Calculated properties

Task: estimate the rev-vdW-DF2 result for the loss of one O atom from adsorbed HCHO to the Mo(110) surface, leaving CH2* and O*, at a C6H6 precoverage of 1.7 per nm² (supercell area of 1.75 nm²).
Answer: C-O separation at the saddle point for the dissociating bond 1.89 Å, magnitude of the imaginary frequency at the transition state in the rigid-slab approximation 494 cm^-1, net Bader charge on the adsorbate in the activated complex -1.30 e and zero-point energy correction to the forward activation energy -0.06 eV

Task: estimate the DFT-HSE06 result for As_Si-N_i in 4H-CSi (space group P63mc, No. 186) (lowest formation energy configuration for each q) (remark: not checked against measurements).
Answer: relaxation volume in charge state +1 with the Fermi level at the valence band maximum 13.1 Å³, relaxation volume (charge state +1, electron reservoir at the CBM) 13.4 Å³, rate of change of the formation energy with equibiaxial tensile strain in (001), charge +1, Fermi level at the top of the valence band -409 meV/%, dE_f/dε for uniaxial stress ∥ [100] (ε > 0 in tension, q = +1, EF = E_VBM, min. over orientations) -219 meV/% and formation energy change per unit tensile strain under [100] uniaxial stress, highest value over orientations, q = +1, EF at the valence band maximum -47 meV/%

Task: estimate the TASK on r²SCAN geometries result for 4H-SiC (P63mc) with S on 1.56% of the Si sites (7.6×10²⁰ cm⁻³) (periodic array of neutral dopants, site beside 4 C (hexagonal), at the undoped r2SCAN lattice, site symmetry m, no spin-orbit coupling) (remark: not checked against measurements; another form is close in energy, and other methods may prefer it).
Answer: doping shift of the fourth-lowest component of the split conduction band edge 0.099 eV and spectral weight of the fourth-lowest level into which the conduction band edge splits 17 %

Task: estimate the DFT-PBEsol result for NbSi2 (space group P6222, No. 180) (C40 structure, (0001)[01-10] shear, all other stress components relaxed) (remark: not checked against measurements).
Answer: engineering shear strain γ at the ideal shear strength 20.5 %

Q: What does RPBE//rev-vdW-DF2 give for the reaction Ir(C2H4)2(Cp)* → Ir(C2H4)2* + (Cp)* on Ir(111) precovered with 1.9 (Cp) per nm² (1.61 nm² cell) (remark: the layer has a lower arrangement that the search missed; the path may rise further; only an estimate, as no saddle converged; the reactant is unbound in this method, so this means little)?
A: The activation energy from the adsorbed reactant is 1.66 eV.

Task: estimate the DFT-HSE06 result for interstitial Si near the interface of SiO2 on Si(001) (model 3) (4.2 Å into the amorphous SiO2 from interface 1, bonded to 4 O at charge +2, bonded to 3 O + 1 Si at charge 0) (remark: one site in one model; one charge is only metastable; the defect moves or rebonds away from this site; this method missed its lab check).
Answer: +2/+1 trap level above the silicon valence band edge -0.72 eV, CTL (+2/+1) depth below the Si CBM 1.85 eV, +2/+1 trap level above the valence band edge of amorphous SiO2 2.96 eV and CTL (+2/+1) depth below the a-SiO2 CBM 4.51 eV

Q: What does HSE06 on r²SCAN geometries give for an O atom (of a hydroxyl; neighbours Ga at 2.03 Å (which has 5 O), Zn at 2.04 Å (4 O), In at 2.16 Å (6 O); H at 0.994 Å; 0.99 Å from the defect) at interstitial H (charge +1; as a hydroxyl; nearest metals Zn at 2.4 Å, Ga at 2.5 Å, In at 2.7 Å, Zn at 2.8 Å and Zn at 2.9 Å) in amorphous In-Ga-Zn oxide (In:Ga:Zn = 1:2:1) (remark: such values missed their lab check; a learned potential made the glass)?
A: The ¹⁷O QCC (C_Q) is -4.98 MHz and the electric field gradient asymmetry parameter is 0.34.

Q: What does r²SCAN+rVV10 give for a short-circuited CoAl(110)/wurtzite ZnO(0001)/CoAl(110) capacitor (8 cation planes thick, CsCl-type CoAl strained to fit the film, single domain, planes counted from the interface that the polarization points away from) (remark: not checked against measurements; an interface reacted)?
A: The out-of-plane polar cation–anion displacement δz in cation plane 1 is 0.80 Å, the out-of-plane polar cation–anion displacement δz in cation plane 2 is 0.66 Å, the out-of-plane polar cation–anion displacement δz in cation plane 3 is 0.66 Å, the out-of-plane polar cation–anion displacement δz in cation plane 4 is 0.65 Å, the out-of-plane polar cation–anion displacement δz in cation plane 5 is 0.65 Å and the out-of-plane polar cation–anion displacement δz in cation plane 6 is 0.65 Å.

Task: estimate the DFT-r2SCAN result for a Zn atom (bonded to 4 O; 2.40 Å from the defect) at interstitial H (charge +1; as a hydroxyl; nearest metals Zn at 2.3 Å, Zn at 2.4 Å, Ga at 2.5 Å, Zn at 2.8 Å and Zn at 3.0 Å) in amorphous gallium zinc oxide with an atomic Ga:Zn ratio of 1:2 (remark: not checked against measurements; a learned potential made the glass; without the cell's charged background, about 0.2 eV higher per unit of positive charge; with the core hole its sign may differ).
Answer: initial-state Zn 1s core-level shift (CLS) from the mean Zn binding energy in the defect-free film -0.09 eV and initial-state chemical shift of the Zn 1s XPS binding energy from the same atom's defect-free value -0.05 eV

Task: estimate the DFT-HSE06 result for a missing Si atom near the Al2O3/4H-SiC(0001) interface (z = 5.9 Å on the 4H-SiC side of interface 1 (Si-face (0001) 4H-SiC against Al2O3), bonded to 4 C atoms) (remark: one site in one model; the defect moves or rebonds away from this site).
Answer: total spin magnetic moment (q = +1) 1 μB, shortest C–C internuclear distance across the vacancy with defect charge q = +1 1.56 Å and peak single-atom spin from Hirshfeld population analysis, on C, in the +1 charge state 0.47 μB

Task: estimate the DFT-r2SCAN result for Al_Zn-Mg_Zn in OZn (charge +1, Cs symmetry, local vibrational mode: the 9th highest of 9, in a phonon gap) (remark: its lab check passed, but had no case like this).
Answer: harmonic vibrational frequency 301 cm^-1, harmonic wavenumber ν̃ of the ²⁶Mg-labelled defect (²⁶Mg replacing ²⁴Mg) 300 cm^-1 and harmonic frequency ω with an O atom 1.79 Å away from the defect's Al labeled as ¹⁸O instead of ¹⁶O 299 cm^-1

Q: What does DFT-PBEsol give for the band of the Si-O stretch of OH bonded to Si (mixed with the bend of OH bonded to Si; motion of the slab's own bonds; 5 modes per cell) at the reacting site before the step O-SiMe3* + AlMe3 → O-AlMe2* + SiMe4 (earlier: SiMe3(NMe2) binds at O-H and loses NMe2 as HNMe2) on low-cristobalite SiO2(101) (single-silanol coverage: 4.9 nm⁻²) (1.6 nm² surface cell) (remark: such values missed their lab check in r2SCAN+rVV10)?
A: The intensity-weighted mean harmonic frequency is 903 cm^-1.

Task: estimate the DFT-HSE06 result for the Be_C defect in diamond (C) (charge -1, spin 1/2, about C3v symmetry, nucleus: C with 3 C at 1.50 Å and 1 Be at 1.79 Å, with the most spin).
Answer: smallest-magnitude principal value of the ¹³C hyperfine tensor 64.0 MHz, principal ¹³C hyperfine coupling constant of intermediate magnitude 64.0 MHz, ¹³C hyperfine principal value Azz (largest in magnitude) 220 MHz and core-polarization contribution to the ¹³C isotropic hyperfine coupling constant -59.1 MHz

Task: estimate the r²SCAN+rVV10 result for the ligand transfer F* + SiF2Cl2 → Cl* + SiF3Cl, which hands Cl to a top Li atom (originally bonded to 5 F) on LiF(100) (1.18 nm² cell) (remark: not checked against measurements).
Answer: ΔE_ads before reaction (negative if bound) -0.45 eV, ΔE_rxn (separated reactants → separated products) -0.27 eV, E(adsorbed products) − E(separated reactants) -0.60 eV and energy to desorb the gaseous product 0.33 eV

Task: estimate the rev-vdW-DF2 result for 6-layer WSe2 stacked AbA BcB CaC BcB CaC BcB from bottom to top (stacking order: bottom → top, anions: uppercase) (remark: not checked against measurements).
Answer: lattice constant set equal to that of the freestanding monolayer 3.299 Å, change in electrostatic potential from the bottom vacuum to the top vacuum -53.6 mV and OOP 2D polarization (positive when pointing up) -0.475 pC/m

Q: What does DFT-HSE06 give for the Mo_Ti defect in tetragonal O3SrTi (space group I4/mcm, No. 140) (charge +1, spin 1/2, about C1 symmetry, nucleus: Mo with 6 O at 1.86 to 2.02 Å, part of the defect and with the most spin) (remark: transition-metal guests' couplings missed their lab check; some of the distortion may be the host's own; the orbital term is left out, and may be large)?
A: The principal value of A(⁹⁵Mo) smallest in magnitude is 54.3 MHz, the ⁹⁵Mo hyperfine A-tensor eigenvalue with the middle absolute value is 54.6 MHz, the principal value of A(⁹⁵Mo) largest in magnitude is 150 MHz and the core-polarization contribution to the isotropic ⁹⁵Mo hyperfine constant is 17.0 MHz.

Task: estimate the PBEsol on rescaled r²SCAN geometries result for a freestanding 2.31-nm-thick (111)-oriented thin film of AlTi (space group P4/mmm, No. 123) (hkl in the 4-atom cell basis, number of atomic layers = 10) (remark: a lower magnetic state may have been missed; functionals differ widely on its moments).
Answer: largest local magnetic moment on any atom 0.51 μB, minimum atomic magnetic moment m_min (negative when opposite to the largest moment) -0.02 μB and Σμ_i over all atoms in the 20-atom cell 1.14 μB

Task: estimate the r²SCAN molecular dynamics result for the recoil ejection of ZrF from the surface of monoclinic ZrO2(-111) after fluorination to a coverage of 18.0 F/nm² (15.45 eV kick of the ZrF group as a whole away from the surface along its normal, attached through 3 Zr-O and 4 Zr-F bonds, Zr 1.80 Å below the topmost atom, 1.33 nm² cell at 0 K, one trajectory, fragment = kicked atoms with any co-departing ligands, minus dropped ones).
Answer: height gained by the departing fragment at t = 98.34 fs 3.53 Å, height gained by the departing fragment at t = 119.46 fs 4.02 Å, height gained by the departing fragment at t = 143.12 fs 4.55 Å, height gained by the departing fragment at t = 166.72 fs 5.01 Å and height gained by the departing fragment at t = 194.8 fs 5.54 Å

Q: What does ωB97M-V/C-PCM//B3LYP-D4 give for the AlCl2(H2O)-AsH2 + H2O2 reaction in water (Al–As bond oxidation, cluster model of AlAs) (3 additional explicit waters, etchant concentration 1 mol L⁻¹, via a stepwise oxidation mechanism, not the lowest route located) (remark: this method missed its lab check; the metal has fewer neighbors than in many solids, so may react far more easily than its film; the metal may hold too few waters; ωB97M-V's barriers on metals are below measured ones)?
A: The ΔG‡ at 25 °C (maximum rise in G from the reactants or any prior minimum) is 40.9 kJ mol⁻¹.

Q: What does DFT (LDA) give for polar orthorhombic HfO2 (space group 29) with cation-site Mg at 6.25% and compensating O vacancies on 3.12% of the O sublattice ((111) film, -2% biaxial strain, Hf30Mg2O62 SQS cell, single domain, axis 1 = long axis, axis 3 ∥ P (fluorite reference)) (remark: not checked against measurements)?
A: The elastic modulus C11 is 421 GPa, the elastic modulus C22 is 411 GPa, the elastic modulus C33 is 410 GPa, the elastic modulus C23 is 150 GPa, the elastic modulus C13 is 146 GPa and the elastic modulus C12 is 182 GPa.

Q: What does optB86b-vdW on r²SCAN geometries give for the Pt_Au defect in Al2Au (space group Fm-3m, No. 225) (element-rich limits at μi = μi(pure element) or where a vacancy formation energy reaches zero, other compounds neglected) (remark: not checked against measurements)?
A: The heat of solution of bulk platinum at the Au-rich limit is -1.50 eV and the heat of solution of bulk platinum at the Al-rich limit is -2.82 eV.

Task: estimate the DFT-r2SCAN result for La on Al's site in Ga3AlP4 (space group P-43m) (an ordered alloy).
Answer: number of unpaired spins in charge state +1 1 and number of unpaired spins in charge state 0 0.0

Task: estimate the DD-PBE0 on HSE06 geometries result for Mg on Zn's site next to W on In's site in InGaZnO4 (space group P2/m) (Ga and Zn ordered in rows, charge +1, spin 1, on the In site with 6 O at a mean 2.19 Å, about C1 symmetry, nucleus: In with 6 O at 2.14 to 2.24 Å, 3.34 Å from the atom with the most spin, mean of 2 alike) (remark: sensitive to the k-mesh).
Answer: ¹¹⁵In nuclear quadrupole coupling constant 155 MHz and N↑ − N↓ in the atom's Voronoi cell 0.018 electrons

Q: What does binary-encounter-Bethe (BEB) theory on G0W0 levels//ωB97X-D3(BJ) give for gaseous Pt(PF3)4 (name: tetrakis(trifluorophosphine)platinum) (remark: not checked against measurements)?
A: The total electron-impact ionization cross section Q_ion(10 eV) is 0.124 Å², the total electron-impact ionization cross section Q_ion(12 eV) is 0.794 Å², the total electron-impact ionization cross section Q_ion(15 eV) is 2.08 Å², the total electron-impact ionization cross section Q_ion(20 eV) is 5.83 Å², the total electron-impact ionization cross section Q_ion(30 eV) is 14.8 Å² and the total electron-impact ionization cross section Q_ion(50 eV) is 24.1 Å².